First-principles data

r2SCAN-D4//ωB97X-D3(BJ) gives the formation of the H<sub>2</sub>O⁺/Ni(CO)<sub>3</sub>⁻ ion pair in electron collisions with free Ni(CO)<sub>3</sub>(OH<sub>2</sub>) molecules (remark: not checked against measurements) a thermochemical threshold energy at 0 K of 11.25 eV.
ωB97M-V//ωB97X-D3(BJ) predicts that the reaction ZrCl<sub>3</sub>(OAc)(g) + e⁻ → ZrCl<sub>3</sub>⁻(g) + OAc(g) (remark: not checked against measurements; a ground state's spin is unsure) has a thermochemical threshold energy at 0 K of 3.94 eV.
B2GP-PLYP-D3(BJ)//ωB97X-D3(BJ) gives the gas-phase electron-impact reaction e + CH<sub>2</sub>(SiH<sub>3</sub>)<sub>2</sub> → CH<sub>2</sub>SiH<sub>3</sub>⁺ + SiH<sub>3</sub> + 2e with rearrangement of the cation (parent molecule: 1,3-disilapropane) (remark: not checked against measurements) a thermochemical threshold energy at 0 K of 10.58 eV.
CCSD(T)//ωB97X-D3(BJ) gives the formation of the NH<sub>2</sub>⁺/IrF<sub>2</sub>⁻ ion pair in electron collisions with free IrF<sub>2</sub>(NH<sub>2</sub>) molecules (remark: not checked against measurements) a thermochemical threshold energy at 0 K of 11.05 eV.
r2SCAN-D4//ωB97X-D3(BJ) predicts that F⁺ fragment ion production via e⁻ + CF<sub>3</sub>CHFCF<sub>3</sub> → CF<sub>3</sub>CHCF<sub>3</sub> + F⁺ + 2e⁻ in the gas phase (parent molecule: 1,1,1,2,3,3,3-heptafluoropropane) has a thermochemical threshold energy at 0 K of 21.98 eV.
CCSD(T)//ωB97X-D3(BJ) predicts that the dissociation of an isolated AsO(OH)<sub>2</sub> molecule into As(OH)<sub>2</sub> and O⁻ upon capture of a free electron (remark: not checked against measurements) has a thermochemical threshold energy at 0 K of 2.25 eV.
CCSD(T)//ωB97X-D3(BJ) predicts that the gas-phase dissociative electron attachment e⁻ + GeH(NH2) → GeH⁻ + NH2 (remark: not checked against measurements) has a thermochemical threshold energy at 0 K of 2.61 eV.
CCSD(T)//ωB97X-D3(BJ) gives the dissociation of an isolated SbHF molecule into SbH and F⁻ upon capture of a free electron (remark: not checked against measurements) a thermochemical threshold energy at 0 K of 0.85 eV.
CCSD(T)//ωB97X-D3(BJ) gives the gas-phase electron–HNC collision process yielding the CN⁺ fragment ion, a neutral H atom and 2 free electrons (parent molecule: hydrogen isocyanide) a thermochemical threshold energy at 0 K of 18.75 eV.
PBE0-D3(BJ)//ωB97X-D3(BJ) predicts that the gas-phase dissociative electron attachment e⁻ + Mo(NtBu)2(NMe2)2 → Mo(NtBu)2(NMe2) + NMe2⁻ (remark: not checked against measurements) has a thermochemical threshold energy at 0 K of 2.72 eV.
PBE0-D3(BJ)//ωB97X-D3(BJ) predicts that the gas-phase dissociative electron attachment e⁻ + C2H3F → CHF=CH⁻ + H (parent molecule: fluoroethylene) (remark: not checked against measurements) has a thermochemical threshold energy at 0 K of 3.37 eV.
r2SCAN-D4//ωB97X-D3(BJ) predicts that the gas-phase dissociative electron attachment e⁻ + iPr → CMe2⁻ + H (parent molecule: isopropyl radical) (remark: not checked against measurements) has a thermochemical threshold energy at 0 K of 4.08 eV.